DFT results

| crystal | case | theory | remark | result |
|---|---|---|---|---|
| CH3CH(CH3)OH(ads) → CH3CH(CH2)OH(ads) + H(ads) on Mo(110) at a CO precoverage of 10.7 nm⁻² | simulation cell of 1.12 nm² in the surface plane | harmonic transition-state theory on RPBE//rev-vdW-DF2 | may be too fast, as any rise to the separated fragments isn't counted; the reactant is unbound in this method, so this means little | base-10 logarithm of the forward reaction rate constant in s⁻¹ at 200 °C -20.6; base-10 logarithm of the forward reaction rate constant in s⁻¹ at 300 °C -15.3; base-10 logarithm of the forward reaction rate constant in s⁻¹ at 400 °C -11.5 |
| a 2-atom Bi cluster on β-Si3N4(10-10) with 4.5 NH2 and 4.5 NH per nm² | lowest form found, unreacted with the surface | rev-vdW-DF2 | the same calculation in r2SCAN+rVV10 missed its lab check; may include a change of the surface itself | cluster binding energy per atom vs. separated adatoms on the surface (positive = bound) 1.50 eV; detachment energy of one atom to an isolated adatom 3.01 eV; cluster binding energy per atom with respect to atoms in vacuum (> 0 if bound) 1.84 eV |